With DFT-r2SCAN, we obtain for a (110) film of Ti3WRu2 (about 9 Å thick, with Pt for the outermost Ru) a work function of 4.55 eV. With DFT-PBEsol, we obtain for a (001) film of Tm (about 8 Å thick, with Zr for the outermost Tm) a work function of 3.38 eV. With r2SCAN+rVV10, we obtain for a (1 0 1)-oriented Al₅AgNi₄ surface (space group P4/mmm) (11.3 Å film) a work function of 4.41 eV. With DFT-r2SCAN, we obtain for a (112̄0)-oriented Cu₂PdSc₄Mg surface (space group R3̄m) (11.7 Å film) a work function of 3.66 eV. With DFT-r2SCAN, we obtain for a (112̄0)-oriented FeYGe₂ surface (space group R3̄m) (8.0 Å film) (remark: not the ground state; doubtful) a work function of 3.86 eV. With DFT-HSE06, we obtain for a (1 1 0)-oriented Rh₂Ir₃ surface (space group I4/mmm) (3.8 Å film) a work function of 5.57 eV. Calculations on a (110) film of YScPd2 (about 7 Å thick, with Ni for the outermost Pd) with DFT-r2SCAN yield a work function of 3.31 eV. Calculations on a (0 1 0)-oriented Pt₂TaSe₃Te₃ surface (space group Cm) (3.8 Å film) with SOGGA yield a work function of 5.27 eV. Calculations on a (101̄0)-oriented β-Nb₂C surface (10.9 Å film) with DFT-PBEsol yield a work function of 3.66 eV. With r2SCAN+SOC, we obtain for a (0 1 0)-oriented AgCaGe₂ surface (space group P2₁/m) (4.2 Å film) a work function of 4.11 eV. Calculations on the (010) surface of Pt2NiCuAl6 (space group Cm) (6.2 Å film) with DFT-r2SCAN yield a work function of 4.66 eV. With optB86b-vdW, we obtain for the (100) surface of AuAsTe (space group C2/m) (11.9 Å film) a work function of 4.76 eV. Calculations on the (110) surface of Co4Ga3Ge (space group P4/mmm) (4.0 Å film) with DFT-PBEsol yield a work function of 4.85 eV. With DFT-HSE06, we obtain for a (1 0 1)-oriented InAu₂ surface (space group I4/mcm) (9.1 Å film) a work function of 4.52 eV. With r2SCAN+rVV10, we obtain for a (1 0 0)-oriented Al₄YMg surface (space group Immm) (6.7 Å film) a work function of 4.20 eV. Calculations on a (1 1 0)-oriented WGeAs surface (space group C2/m) (12.1 Å film) with TPSS yield a work function of 4.82 eV. Calculations on a (112̄0)-oriented AlCu₇ surface (space group R3̄m) (3.9 Å film) with DFT-PBEsol yield a work function of 4.56 eV. With DFT-r2SCAN, we obtain for a (0 1 0)-oriented AuPtCa₂ surface (space group P2₁/m) (6.6 Å film) a work function of 3.19 eV. Calculations on a (0 1 0)-oriented WV₂TiN₂ surface (space group Imm2) (4.2 Å film) with DFT-PBEsol yield a work function of 3.76 eV. Calculations on a (0001)-oriented Pt surface (space group P6₃/mmc) (11.5 Å film) with DFT-HSE06 yield a work function of 5.88 eV. As measured, Pt (fcc, Fm-3m) has a work function of 5.32 eV. With DFT-HSE06, we obtain for a (101) film of Ga₂V₆C (about 9 Å thick (on the ordered crystal's own axes), with Nb for the outermost V) a work function of 3.86 eV. With DFT-r2SCAN, we obtain for a (0 0 1)-oriented NiPt₈ surface (space group I4/mmm) (7.7 Å film) a work function of 5.58 eV. With r2SCAN+SOC, we obtain for a (112̄0)-oriented RhSrAs surface (space group P6₃/mmc) (4.2 Å film) a work function of 3.34 eV. Calculations on a sheet of AlNi₅Se₂ (space group I4/mmm) (3 layers) with r2SCAN+D3(BJ) yield a work function of 4.91 eV.